First-principles data

PW91 predicts that AlY2Si2 (#71) has an average DOS within approximately ±0.2 eV of the Fermi level of 0.473 states/eV per atom.

GGA-PBEsol gives the (110) surface of NbN (I41md) (17.5 Å film) (remark: doubtful: it includes the strain energy of another functional's geometry) a specific surface energy of 3.10 J/m².

PET-MAD-S 1.6 (machine-learned potential) gives the (100) surface of CrB-type CaSi (Cmcm) (13.5 Å film) a specific surface energy of 1.16 J/m².

GGA-PBEsol gives the NiRu (11-20) surface (#166) (6.5 Å thick) an E_vac − EF of 4.72 eV.